First-principles data

rock-salt SnP [Fm-3m] | AM05 | energy of formation: -0.04 eV/atom